AgO₂S₂VZn (#5)
functional: DFT-r2SCAN
static εr: 12

Ba₄Cu (#221)
functional: DFT-r2SCAN
cell volume per atom: 56 Å3/atom

LaO₄Ta (#141)
functional: PBEsol0
calculated smallest direct gap: 6.777 eV

CuGeSn (#216)
functional: SOGGA
E_f: 0.0 eV per atom

MgPd₅ (#65), +2.4% biaxial strain in the (001) plane
functional: HISS
calculated band gap: 0.0 eV

AgAlSe₂ (#115), -0.75% biaxial strain in the (001) plane
functional: DFT-PBEsol
E_strained − E_unstrained: 0.529 meV per atom
half-trace of the in-plane stress tensor (compression negative): -0.455 GPa

α-NO₂
functional: PET-OMat-S+D3(BJ) (machine-learned potential)
wavenumber of the lowest-lying optical phonon at the Brillouin zone centre (negative if imaginary): 31.98 1/cm

GaMg₇ (#225)
functional: SOGGA
E_f: 0.0 eV per atom